{"formula": "orthorhombic La2Pt2SiGe", "sg": "#44", "case": "1 + 1 superlattice", "xc": "PBE", "mean density of states in a window of roughly ±0.4 eV centred on E_F [states/eV per atom]": 0.663}
{"formula": "beta-SrSi2", "sg": "I41/amd", "xc": "revPBE+D3(BJ)", "mean density of states in a window of roughly ±0.4 eV centred on E_F [states/eV per atom]": 0.303}
{"formula": "cubic MnCoAs", "sg": "#216", "xc": "optB86b-vdW", "mean density of states in a window of roughly ±0.4 eV centred on E_F [states/eV per atom]": 0.578, "spin polarisation near the Fermi level [%]": 93.65, "max. atomic spin moment m_s [μB]": 3.035}
{"formula": "monoclinic FeNiB2", "sg": "#11", "case": "2 + 2 superlattice", "xc": "PBEsol", "remark": "doubtful: the average over energy may be far from the value at the Fermi level itself, and can even change the other way", "mean density of states in a window of roughly ±0.4 eV centred on E_F [states/eV per atom]": 0.477}
{"formula": "HfTiB2", "sg": "Pmc21", "xc": "r2SCAN+rVV10", "mean density of states in a window of roughly ±0.4 eV centred on E_F [states/eV per atom]": 0.465}
{"formula": "TiGaAl2Sb2As2", "sg": "Pmm2", "case": "4 + 4 superlattice", "xc": "PBE", "remark": "doubtful", "mean density of states in a window of roughly ±0.4 eV centred on E_F [states/eV per atom]": 0.420, "spin polarisation near the Fermi level [%]": 80.14}
{"formula": "HfVO4", "sg": "P-421m", "case": "2 + 2 superlattice", "xc": "PBEsol", "mean density of states in a window of roughly ±0.4 eV centred on E_F [states/eV per atom]": 0.357, "spin polarisation near the Fermi level [%]": 95.75, "max. atomic spin moment m_s [μB]": 0.984}
{"formula": "Fe2CoPt3Ni2", "sg": "Pmm2", "xc": "PBEsol", "mean density of states in a window of roughly ±0.4 eV centred on E_F [states/eV per atom]": 0.840, "spin polarisation near the Fermi level [%]": -46.73, "max. atomic spin moment m_s [μB]": 3.101}